Simulation summary

Formula, Symmetry, System, Method, Remark, Average lateral strain [%]
LiNO3, R-3c, +1% uniaxial strain along [11-20], PBEsol, -, -0.218
AgCuIn4, I422, +3% [001] uniaxial strain, r²SCAN, -, -1.148
TiMoS4, P-6m2, +1.5% uniaxial strain along [1-100], PBE+D3(BJ), -, -0.323
I6PbSn, R3, -0.8% [11-20] uniaxial strain, r2SCAN+D3(BJ), -, 0.246
ordered In0.25Ga0.75Se, P3m1, +1.2% [11-20] uniaxial strain, PBE+D3(BJ), -, -0.301
MoP, P-6m2, +1.6% [0001] uniaxial strain, PBEsol, -, -0.511
ordered HgSe0.8Te0.2, I-4m2, -1% [001] uniaxial strain, r²SCAN, -, 0.423
Co2Fe3Pd2, R3m, -3.6% [0001] uniaxial strain, LDA, -, 1.449
In3Ru, P42/mnm, -3% [001] uniaxial strain, r²SCAN, -, 0.955
Al2NiRu, P4/mmm, -0.8% [001] uniaxial strain, PBE, -, 0.224
CaCuMgS3, P-6, +1% [0001] uniaxial strain, PBE, -, -0.154
Bi2CoNiO6, P4mm, +2% [001] uniaxial strain, rev-vdW-DF2, -, -0.409
N3Sc2V, P-3m1, +3.6% [11-20] uniaxial strain, LDA, -, -0.752
ordered In0.75Ga0.25Se, P3m1, +1% [11-20] uniaxial strain, PBE+D3(BJ), -, -0.249
LaS3Y, P3m1, +0.5% [11-20] uniaxial strain, PBEsol, -, -0.233
Li2TaNbO6, R-3, +2% uniaxial strain along [11-20], PBEsol, -, -0.420
O3ScY, R3c, -0.75% [0001] uniaxial strain, r²SCAN, -, 0.159
ordered In1.5Ga0.5O3, R3, -1.2% [0001] uniaxial strain, PBE, -, 0.292
rhombohedral BiFeO3, R3c, +2% [0001] uniaxial strain, r²SCAN, not the ground state, -0.252
Ge3Zr5, P63/mcm, +2% [0001] uniaxial strain, PBEsol, -, -0.304
CoFeMn2Ti2V2, P4mm, -2% [001] uniaxial strain, PBEsol, -, 0.499
Mg2SSe, P-4m2, -1.6% uniaxial strain along [001], PBEsol, -, 0.675
TiSi5C6, P3m1, +1% uniaxial strain along [11-20], PBEsol, -, -0.185
C5Si3W2, R3m, -2% [0001] uniaxial strain, PBEsol, -, 0.533
Al4C4Zr, P-3m1, +1% [1-100] uniaxial strain, r²SCAN, -, -0.216
ordered Mg0.5Zn0.5O, R-3m, -3% [0001] uniaxial strain, PBEsol, -, 0.760
Bi2FeO6Sc, R3, +1.5% [0001] uniaxial strain, PBEsol, not the ground state, -0.248
B2LaO6Sc, R-3, -0.75% [11-20] uniaxial strain, r²SCAN, -, 0.299
ordered W0.25Mo0.75Se0.5Te1.5, P3m1, +1.5% [0001] uniaxial strain, rVV10, -, -0.119
CHf3N3Zr, R3m, +1% [0001] uniaxial strain, PBE, -, -0.251
ordered Sc0.5In0.5N, R-3m, -1.5% [0001] uniaxial strain, PBE, -, 0.301
h-BN, P63/mmc, +2.4% uniaxial strain along [11-20], rev-vdW-DF2, -, -0.174